First-principles data

With r2SCAN, we obtain for ordered SrMg$_{0.5}$Zn$_{0.5}$ in R3m a ΔE$_{f}$ of -0.06 eV per atom. With SOGGA, we obtain for Cd$_{2}$Zn$_{2}$SeTe$_{3}$ in Cm (remark: doubtful: it includes the strain energy of another functional's geometry) a ΔE$_{f}$ of -0.37 eV per atom. Calculations on sodium silver fluoride (NaAgF$_{2}$) in P2$_{1}$/m with SOGGA yield a ΔE$_{f}$ of -1.75 eV per atom. With r2SCAN, we obtain for SrPb$_{2}$Br$_{5}$Cl in Cm a ΔE$_{f}$ of -1.67 eV per atom. Calculations on NaCuInGaTe$_{4}$ in I$\bar{4}$ with PET-OMAD-S (machine-learned potential) yield a ΔE$_{f}$ of -0.34 eV per atom. With LDA, we obtain for CrB-type YGe a ΔE$_{f}$ of -1.00 eV per atom. Calculations on K2TlInI4 in P2/m with PBEsol yield a ΔE$_{f}$ of -1.13 eV per atom. Calculations on CaAsN in P2$_{1}$/m with LDA (remark: doubtful: it includes the strain energy of another functional's geometry) yield a ΔE$_{f}$ of -0.84 eV per atom. With PBEsol, we obtain for the Pt-Zn-In compound PtZnIn$_{2}$ in P6$_{3}$/mmc a ΔE$_{f}$ of -0.23 eV per atom. Calculations on the Sr-Mg compound SrMg$_{5}$ in F$\bar{4}$3m with LDA yield a ΔE$_{f}$ of -0.03 eV per atom. Calculations on In$_{2}$GaTeSe$_{2}$ in P3m1 with r2SCAN+SOC (remark: doubtful: it includes the strain energy of another functional's geometry) yield a ΔE$_{f}$ of -0.57 eV per atom. Calculations on lead silicide (Pb$_{5}$Si$_{3}$) in Amm2 with HSE06 yield a ΔE$_{f}$ of 0.40 eV per atom. Calculations on the Ti-Ni compound Ti$_{5}$Ni$_{3}$ in P4/mmm with RPA@r2SCAN (remark: doubtful: it includes the strain energy of another functional's geometry) yield a ΔE$_{f}$ of -0.27 eV per atom. With PET-MAD-S 1.6 (machine-learned potential), we obtain for thallium selenide (Tl$_{2}$Se$_{3}$) in C2/c a ΔE$_{f}$ of -0.14 eV per atom. Calculations on Sr2ZnO2Br2 in C2/m with PBEsol yield a ΔE$_{f}$ of -2.25 eV per atom. Calculations on the Ca-Au compound Ca$_{4}$Au in Pm$\bar{3}$m with r2SCAN-L yield a ΔE$_{f}$ of -0.30 eV per atom. Calculations on yttrium aluminum chloride (YAlCl$_{6}$) in C2 with MACE-MPA-0+D3(BJ) (machine-learned potential) yield a ΔE$_{f}$ of -2.11 eV per atom. With HSE06, we obtain for indium aluminum antimonide (In$_{2}$AlSb$_{3}$) in P3m1 a ΔE$_{f}$ of -0.23 eV per atom. With PET-OMAD-S (machine-learned potential), we obtain for delta-TiN a ΔE$_{f}$ of -1.97 eV per atom. Experiment gives it a formation enthalpy of -336.4 kJ/mol (298 K, nonstoichiometric compound). With PET-OMat-S (machine-learned potential), we obtain for Co3PdSi4 in R3 a ΔE$_{f}$ of -0.50 eV per atom. Calculations on CsRbH$_{2}$I$_{4}$ in I422 with MS0 yield a ΔE$_{f}$ of -0.92 eV per atom. With LDA, we obtain for Sn$_{2}$HfSiO$_{6}$ in R3 (remark: doubtful: it includes the strain energy of another functional's geometry) a ΔE$_{f}$ of -2.62 eV per atom. Calculations on LaAsO$_{4}$ in I4$_{1}$/amd with SevenNet-0 (machine-learned potential) yield a ΔE$_{f}$ of -2.42 eV per atom. Measurements on LaAsO4 (P21/c) find a formation enthalpy of -1556.9 kJ/mol (298 K). Calculations on indium gallium aluminum antimonide (InGaAlSb$_{3}$) in Cm with r2SCAN yield a ΔE$_{f}$ of -0.24 eV per atom.